Crystal  Symmetry  Method  Calculated bandgap energy [eV]
Cs2AuCl  Cmcm  HSE06 hybrid DFT  0.9